Relaxed structures from a DFT study of an O vacancy near the interface of orthorhombic HfO2(100) on amorphous SiO2

They can include metastable forms and reference structures, such as a clean host or a free molecule. Learned potentials proposed many of the starting structures, and made any amorphous part.

A periodic cell (Hf100O347Si74), relaxed in HSE06:
521
Lattice="11.312 11.2991 0 -11.2096 11.2991 0 0 0 25.829" pbc="T T T"
O -1.61 7.975 0.018
O -0.088 10.219 0.043
O -1.565 19.275 0.013
O -0.042 21.524 0.037
O 6.766 12.381 0.15
O 2.876 6.012 0.168
O -6.322 7.645 0.22
O 4.94 7.646 0.229
O -4.494 12.38 0.152
O 2.925 17.312 0.163
O 0.344 6.765 0.329
O -4.02 8.846 0.265
O 7.239 8.848 0.271
O -1.934 13.209 0.296
O 9.326 13.212 0.294
O 0.39 18.066 0.326
O -8.812 10.921 0.387
O 2.452 10.92 0.389
O -6.329 15.456 0.43
O 4.921 15.451 0.425
Hf -8.808 13.137 0.948
Hf 2.451 13.138 0.945
Hf -2.183 4.119 0.954
Hf 1.092 4.959 0.962
Hf -2.131 15.417 0.955
Hf 1.141 16.261 0.957
Hf -7.712 9.296 1.088
Hf 3.55 9.298 1.1
Hf -0.001 8.571 1.197
Hf 0.045 19.875 1.189
Hf 4.62 5.88 1.297
Hf -4.452 10.686 1.259
Hf 6.808 10.689 1.26
Hf 4.672 17.177 1.291
Hf -3.063 7.382 1.405
Hf -0.784 11.907 1.433
Hf 10.476 11.912 1.432
Hf -5.326 14.096 1.36
Hf 5.932 14.096 1.356
Hf -3.013 18.684 1.41
O -0.394 3.702 1.85
O -2.502 10.709 1.753
O 8.758 10.711 1.751
O -6.985 12.911 1.789
O 4.274 12.906 1.785
O -0.342 15.003 1.849
O -4.705 6.191 1.881
O 1.861 8.427 1.906
O -4.663 17.509 1.913
O 1.907 19.731 1.897
O 0.944 1.096 2.448
O 2.016 3.396 2.435
O -5.943 10.057 2.401
O 5.318 10.054 2.403
O 0.996 12.393 2.448
O -3.537 14.627 2.424
O 7.722 14.625 2.421
O 2.065 14.694 2.432
O -2.403 5.594 2.576
O -7.107 7.881 2.644
O -1.37 7.905 2.558
O -2.354 16.893 2.577
O -1.32 19.207 2.552
O 3.216 5.568 2.666
O 4.161 7.874 2.659
O -0.264 10.191 2.674
O -4.745 12.317 2.722
O 6.515 12.317 2.72
O 3.264 16.868 2.658
O -0.211 21.494 2.669
O 0.726 6.12 2.95
O 0.774 17.422 2.943
O -3.778 8.643 2.987
O 7.484 8.645 2.995
O -8.239 10.688 3.02
O 3.021 10.682 3.018
O -5.912 15.308 3.04
O 5.345 15.301 3.032
O -1.491 1.624 3.111
O -1.439 12.923 3.109
Hf 0.264 2.839 3.61
Hf -4.227 5.098 3.643
Hf 2.423 7.294 3.624
Hf -6.613 11.815 3.6
Hf 4.646 11.814 3.597
Hf 0.312 14.138 3.609
Hf -4.169 16.396 3.65
Hf 2.469 18.597 3.61
Hf -2.019 9.659 3.71
Hf 9.245 9.664 3.707
Hf 3.423 4.061 4.019
Hf -0.991 6.277 4.016
Hf -5.624 8.56 3.961
Hf 5.64 8.56 3.97
Hf -9.996 10.837 3.974
Hf 1.264 10.836 3.975
Hf -3.285 13.105 4.016
Hf 7.973 13.109 4.015
Hf 3.471 15.358 4.011
Hf -0.94 17.579 4.013
O -0.955 4.223 4.521
O -5.453 6.503 4.481
O 1.26 8.755 4.508
O -3.187 11.059 4.53
O 8.071 11.059 4.528
O -7.717 13.269 4.463
O 3.539 13.266 4.459
O -0.906 15.524 4.52
O 1.307 20.054 4.501
O 5.845 6.503 4.553
O 0.515 1.286 5.015
O -1.724 8.075 5.048
O -6.209 10.322 5.015
O 5.048 10.319 5.01
O 0.566 12.583 5.013
O -3.926 14.854 5.05
O -1.674 19.377 5.038
O 2.755 5.804 5.123
O 7.327 14.858 5.051
O 2.793 17.105 5.11
O 1.676 3.538 5.214
O -2.822 5.807 5.2
O 3.94 8.042 5.249
O -7.33 8.053 5.239
O -0.582 10.337 5.246
O 1.721 14.837 5.211
O -2.769 17.107 5.203
O -0.532 21.64 5.244
O -5.047 12.603 5.308
O 6.207 12.597 5.302
O 0.182 6.513 5.721
O -4.335 8.796 5.677
O 6.915 8.8 5.688
O -8.799 11.049 5.711
O 2.463 11.048 5.711
O -6.549 15.56 5.723
O 4.707 15.551 5.716
O 0.229 17.815 5.718
O -2.074 13.326 5.751
O 9.181 13.323 5.751
Hf -2.191 4.072 6.28
Hf 4.59 6.319 6.292
Hf 0.075 8.597 6.254
Hf -4.437 10.86 6.268
Hf 6.826 10.858 6.266
Hf -8.909 13.09 6.265
Hf 2.346 13.092 6.261
Hf -2.152 15.374 6.277
Hf 4.605 17.621 6.264
Hf 0.125 19.897 6.25
Hf 1.365 5.113 6.65
Hf -3.178 7.399 6.583
Hf -7.624 9.64 6.601
Hf 3.636 9.636 6.594
Hf -0.89 11.926 6.598
Hf 10.374 11.928 6.596
Hf 5.883 14.168 6.65
Hf 1.405 16.414 6.649
Hf -3.134 18.703 6.579
Hf -5.366 14.189 6.656
O -4.864 6.206 7.106
O 1.916 8.521 7.13
O 1.964 19.823 7.127
O -0.364 3.962 7.163
O -2.621 10.787 7.162
O 8.641 10.79 7.16
O -7.095 13.044 7.181
O 4.161 13.037 7.18
O -0.33 15.281 7.172
O 0.828 1.134 7.578
O -1.398 7.928 7.627
O -5.868 10.203 7.635
O 5.392 10.197 7.629
O 0.879 12.433 7.575
O -1.341 19.222 7.623
O 3.152 5.633 7.686
O -3.586 14.713 7.714
O 7.657 14.724 7.701
O 3.192 16.939 7.675
O -2.517 5.663 7.815
O -7 7.943 7.837
O 4.273 7.926 7.821
O -0.263 10.17 7.796
O -2.533 16.995 7.81
O -0.212 21.472 7.795
O 1.981 3.375 7.91
O -4.709 12.452 7.943
O 6.547 12.45 7.939
O 2.026 14.677 7.906
O 0.769 6.238 8.337
O -3.76 8.528 8.324
O 7.51 8.521 8.313
O 0.814 17.539 8.336
O -1.522 1.739 8.411
O -8.192 10.781 8.357
O 3.07 10.771 8.357
O -1.466 13.028 8.414
O -5.971 15.224 8.428
O 5.288 15.24 8.411
Hf 0.18 2.868 8.922
Hf -4.341 5.194 8.888
Hf 2.499 7.396 8.855
Hf -2.068 9.696 8.856
Hf 9.199 9.697 8.851
Hf -6.485 11.939 8.93
Hf 4.772 11.931 8.931
Hf 0.229 14.167 8.923
Hf -4.309 16.484 8.877
Hf 2.545 18.696 8.856
Hf -10.039 10.78 9.13
Hf 1.222 10.777 9.13
Hf -1.091 6.391 9.164
Hf 5.689 8.656 9.249
Hf -1.054 17.689 9.157
Hf 3.406 4.015 9.333
Hf -5.581 8.668 9.273
Hf -3.307 13.21 9.33
Hf 7.95 13.211 9.325
Hf 3.463 15.315 9.327
O 5.668 6.561 9.634
O 1.209 8.725 9.642
O 1.263 20.031 9.641
O -5.584 6.573 9.672
O -0.985 4.326 9.812
O -0.945 15.625 9.803
O -3.017 11.21 9.944
O 8.243 11.211 9.935
O -7.694 13.245 9.973
O 3.567 13.246 9.965
O 0.629 1.215 10.086
O 0.685 12.514 10.082
O 2.715 5.81 10.237
O -1.699 8.133 10.212
O -6.119 10.43 10.224
O 5.149 10.421 10.213
O 2.773 17.108 10.232
O -1.648 19.431 10.206
O -0.592 10.336 10.33
O -0.543 21.635 10.328
O -2.881 5.946 10.371
O -3.938 14.99 10.389
O 7.323 14.995 10.384
O -2.83 17.244 10.372
O -7.391 8.163 10.508
O 3.873 8.159 10.494
O 1.598 3.525 10.599
O -5.052 12.744 10.589
O 6.208 12.743 10.585
O 1.646 14.826 10.594
O -4.291 8.916 10.943
O 6.974 8.91 10.927
O -0.002 6.536 10.998
O -6.577 15.59 11.032
O 4.684 15.585 11.029
O 0.05 17.836 10.987
O -2.156 2.195 11.129
O -9.006 10.81 11.095
O 2.258 10.81 11.092
O -2.096 13.495 11.128
Hf 4.436 6.377 11.41
Hf 0.122 8.629 11.413
Hf 4.494 17.675 11.413
Hf 0.174 19.928 11.41
Hf -2.255 4.255 11.469
Hf -9.048 12.843 11.488
Hf 2.214 12.845 11.483
Hf -2.208 15.556 11.467
Hf -4.555 10.921 11.639
Hf 6.707 10.915 11.628
Hf -1.268 11.702 11.649
Hf 9.995 11.703 11.648
Hf 1.228 5.249 11.831
Hf -3.059 7.53 11.816
Hf 1.279 16.55 11.824
Hf -3.004 18.829 11.809
O -4.9 6.332 12.134
Hf -5.321 14.335 12.075
Hf 5.941 14.335 12.076
O -4.853 17.643 12.117
O 1.817 8.204 12.268
Hf -7.923 9.464 12.278
Hf 3.338 9.464 12.276
O 1.865 19.503 12.271
O -0.448 3.974 12.492
O -0.396 15.275 12.485
O 0.28 1.474 12.587
O -2.828 11.043 12.562
O 8.434 11.036 12.553
O 0.332 12.773 12.583
O 3.009 5.786 12.803
O 3.057 17.083 12.8
O -1.395 8.154 12.858
O -0.302 10.281 12.901
O -7.75 12.294 12.931
O 3.517 12.297 12.924
O -1.342 19.453 12.855
O -0.251 21.581 12.9
O -2.502 5.781 12.954
O -6.098 10.351 13.044
O 5.164 10.352 13.037
O -2.456 17.083 12.954
O -6.657 7.71 13.134
O 4.601 7.716 13.126
O -5.134 12.555 13.09
O 6.132 12.554 13.086
O 1.891 3.267 13.236
O 1.944 14.564 13.23
O -3.761 15.087 13.192
O 7.505 15.084 13.191
Si 0.28 2.861 13.391
Si 0.331 14.161 13.385
Si -5.177 7.196 13.545
Si 6.082 7.204 13.532
O -3.989 8.235 13.522
O 7.27 8.242 13.511
O -6.679 14.701 13.554
O 4.585 14.702 13.553
Si -6.431 11.805 13.745
Si 4.833 11.806 13.738
O 0.853 17.126 13.745
O 0.806 5.829 13.75
Si -0.948 9.252 13.99
Si -0.897 20.55 13.988
Si -3.463 5.133 14.112
O 2.721 9.838 14.146
Si -3.417 16.435 14.11
O -8.54 9.835 14.15
Si 2.283 6.103 14.292
Si 3.211 14.79 14.35
Si 2.33 17.399 14.288
Si 3.16 3.493 14.354
O -4.8 5.978 14.588
O -4.755 17.283 14.575
O -0.266 2.671 14.848
O 0.323 8.7 14.802
O -0.214 13.971 14.842
O 0.372 19.997 14.802
O 2.891 4.868 15.147
Si 1.895 8.903 15.149
O -2.073 9.591 15.1
O 9.187 9.591 15.099
O 2.938 16.163 15.143
Si 1.944 20.197 15.149
O 2.552 7.417 15.162
O 2.598 18.711 15.162
O -6.454 11.97 15.371
O 4.809 11.969 15.365
O -8.366 13.632 15.443
O 2.896 13.628 15.437
O -2.579 4.975 15.45
O -2.538 16.278 15.452
O -10.829 11.592 15.963
O 0.431 11.593 15.96
Si -0.239 1.758 16.179
Si -0.187 13.06 16.173
Si -7.122 13.118 16.333
Si 4.139 13.116 16.328
O -1.776 7.345 16.416
O -1.726 18.644 16.415
O 5.074 14.449 16.492
O -6.186 14.45 16.497
Si -2.066 8.934 16.596
O -1.738 12.86 16.575
O 9.521 12.857 16.58
Si -2.015 20.233 16.594
Si -1.88 5.762 16.692
O 1.819 9.511 16.668
Si -1.832 17.061 16.691
O 1.869 20.805 16.669
O -0.487 5.01 17.033
O -0.438 16.307 17.026
Si 0.586 10.451 17.122
Si 0.638 21.747 17.124
O 0.541 2.625 17.296
O 0.594 13.926 17.29
O -3.751 14.379 17.263
O 7.508 14.38 17.261
O -3.488 9.146 17.398
O 7.773 9.145 17.397
O -0.822 9.652 17.366
O -0.772 20.951 17.366
Si -5.206 14.889 17.703
Si 6.053 14.889 17.699
O -7.541 12.686 17.843
O 3.72 12.683 17.838
Si -2.561 13.469 17.818
Si 8.696 13.47 17.82
Si -0.226 3.804 18.096
O -2.667 5.566 18.072
Si -0.174 15.104 18.091
O -5.147 16.461 18.108
O 6.111 16.462 18.103
O -2.612 16.864 18.075
O -10.336 11.267 18.481
O 0.919 11.272 18.48
O -1.583 3.096 18.666
O -3.204 12.261 18.659
O 8.05 12.265 18.662
O -1.528 14.393 18.664
Si -4.206 8.907 18.86
Si 7.059 8.907 18.861
Si -3.961 5.806 18.966
O -5.677 14.064 19.006
O 5.58 14.066 19.002
Si -3.906 17.104 18.97
O -5.819 9.053 19.151
O 5.447 9.053 19.154
O 0.649 4.308 19.327
O -3.979 7.374 19.26
O 7.285 7.374 19.262
Si -6.972 13.154 19.306
Si 4.286 13.154 19.302
O 0.7 15.612 19.321
O 1.254 6.878 19.666
O 1.301 18.182 19.666
O -3.489 9.935 19.881
O 7.78 9.934 19.88
Si 0.328 10.918 19.941
Si -2.795 11.385 19.946
Si 8.466 11.387 19.946
Si 0.38 22.222 19.942
O -1.219 11.25 20.006
O 10.044 11.264 19.999
O 0.529 9.34 20.064
O -6.5 11.854 20.112
O 4.759 11.856 20.11
O 0.573 20.644 20.073
O -7.932 13.962 20.35
O 3.324 13.963 20.343
O -3.828 5.061 20.385
Si 1.148 5.417 20.354
O -8.198 8.704 20.375
O 3.068 8.701 20.374
O -3.772 16.361 20.39
Si 1.197 16.719 20.35
Si 1.535 8.208 20.548
Si -6.593 8.779 20.572
Si 4.672 8.779 20.575
Si 1.581 19.51 20.55
O 2.621 5.09 20.893
O 2.671 16.392 20.888
O -10.23 11.747 21.121
O 1.029 11.74 21.122
O -6.145 15.648 21.193
O 5.113 15.643 21.193
O -6.085 7.436 21.323
O 5.181 7.438 21.328
O -3.225 12.19 21.253
O 8.036 12.185 21.256
Si 3.553 3.897 21.399
Si 3.599 15.196 21.395
O 0.182 5.502 21.655
O -6.225 9.914 21.671
O 5.037 9.917 21.671
Si -6.531 11.486 21.69
Si 4.729 11.488 21.689
Si -4.643 15.918 21.671
Si 6.615 15.916 21.667
O 0.231 16.8 21.652
O 1.071 7.917 22.075
O 1.119 19.215 22.077
O -3.994 14.564 22.239
O 7.268 14.564 22.234
O -7.954 11.759 22.34
O 3.305 11.76 22.339
Si -3.976 12.971 22.409
Si 7.285 12.971 22.408
Si -9.526 11.965 22.54
Si 1.733 11.961 22.541
O -5.464 12.362 22.525
O 5.795 12.365 22.523
O -4.778 5.771 22.804
Si 0.454 6.606 22.815
O -4.725 17.071 22.808
Si 0.5 17.902 22.814
Si -5.808 7.023 22.866
Si 5.455 7.024 22.871
O 3.35 3.662 22.995
O 3.392 14.961 22.989
O 1.375 2.135 23.144
O 1.419 13.429 23.142
O 4.081 6.695 23.637
O 4.129 17.992 23.632
O -0.904 6.756 23.669
O -5.097 8.218 23.724
O 6.165 8.219 23.73
O -10.017 10.882 23.651
O 1.246 10.877 23.653
O -0.858 18.051 23.667
O 1.614 6.211 23.849
O -3.127 12.714 23.767
O 8.133 12.716 23.766
O 1.661 17.507 23.848
Si 2.501 2.847 24.112
Si 2.545 14.145 24.108
Si 2.87 18.252 24.647
Si 2.821 6.954 24.653
O -7.903 13.04 24.945
O 3.353 13.041 24.941
O 2.652 8.477 25.16
Si -5.392 8.677 25.225
Si 5.867 8.678 25.231
Si -10.111 11.067 25.235
Si 1.153 11.061 25.237
O 2.703 19.775 25.152
Si -1.111 6.431 25.258
Si -3.303 13.224 25.26
Si 7.957 13.226 25.259
Si -1.067 17.731 25.257
O 1.873 3.574 25.479
O -0.622 4.786 25.514
O 1.917 14.873 25.475
O -0.577 16.087 25.513
O -6.06 10.099 25.618
O 5.2 10.101 25.622
O -3.792 14.72 25.622
O 7.466 14.722 25.621
O 0.587 1.231 25.757
O -2.657 5.889 25.807
O 0.638 12.525 25.756
O -2.612 17.189 25.813
